Computed values

We ran DD-PBE0 on HSE06 geometries on the lithium-silicon pair (Li_Al–Si_Al) in w-AlN (charge 0, spin 1/2, about C1 symmetry, nucleus: Li with 4 N at 1.93 to 2.36 Å, part of the defect, 2.36 Å from the atom with the most spin) and found that its ⁷Li isotropic hyperfine coupling constant is -7.26 MHz, its anisotropic ⁷Li hyperfine constant b (A∥ = a + 2b) is 2.63 MHz, its quadrupole coupling constant χ(⁷Li) is -0.38 MHz and its integrated spin magnetization in the atom's Voronoi volume is 0.020 electrons.
We ran PBEsol on HSE06 geometries on the lithium-fluorine pair (Li_Zn–F_i) in InGaZnO4 (P2/m, monoclinic) (Ga and Zn ordered in rows, charge +1, spin 3/2, about C1 symmetry, nucleus: Li with 1 F at 1.87 Å and 3 O at 1.94 to 2.22 Å, part of the defect, 2.41 Å from the atom with the most spin) and found that its ⁷Li isotropic hyperfine coupling constant is -0.34 MHz, its anisotropic ⁷Li hyperfine constant b (A∥ = a + 2b) is 0.53 MHz, its quadrupole coupling constant χ(⁷Li) is -0.22 MHz and its integrated spin magnetization in the atom's Voronoi volume is 0.003 electrons.
When the lithium-scandium pair (Li_Ga–Sc_Ga) in wurtzite GaN (P6_3mc, hexagonal) (charge 0, spin 1, about Cs symmetry, nucleus: Li with 4 N at 1.93 to 2.22 Å, part of the defect, 2.22 Å from the atom with the most spin) is calculated with DD-PBE0 on HSE06 geometries, the ⁷Li isotropic hyperfine coupling constant is -6.06 MHz, the anisotropic ⁷Li hyperfine constant b (A∥ = a + 2b) is -1.44 MHz, the quadrupole coupling constant χ(⁷Li) is 0.34 MHz and the integrated spin magnetization in the atom's Voronoi volume is 0.057 electrons.
When the lithium-tin pair (Li_Ga–Sn_Ga) in beta-Ga2O3 (charge 0, spin 1/2, on the Ga site with 6 O at a mean 2.00 Å and the Ga site with 6 O at a mean 2.00 Å, about C1 symmetry, nucleus: Li with 6 O at 1.97 to 2.16 Å, part of the defect, 2.15 Å from the atom with the most spin) is calculated with PBEsol on HSE06 geometries, the ⁷Li isotropic hyperfine coupling constant is -1.34 MHz, the anisotropic ⁷Li hyperfine constant b (A∥ = a + 2b) is 1.40 MHz, the quadrupole coupling constant χ(⁷Li) is -0.07 MHz and the integrated spin magnetization in the atom's Voronoi volume is -0.002 electrons.
We ran r2SCAN on HSE06 geometries on the lithium-sodium pair (Li_Mg–Na_Mg) in B1 MgO (charge 0, spin 1, about C2v symmetry, nucleus: Li with 4 O at 1.96 to 2.11 Å, part of the defect, 2.4 Å from the atom with the most spin) (remark: HSE06, which gave the structure, may spread the hole too far) and found that its ⁷Li isotropic hyperfine coupling constant is -3.76 MHz, its anisotropic ⁷Li hyperfine constant b (A∥ = a + 2b) is -0.43 MHz, its quadrupole coupling constant χ(⁷Li) is -0.10 MHz and its integrated spin magnetization in the atom's Voronoi volume is -0.002 electrons.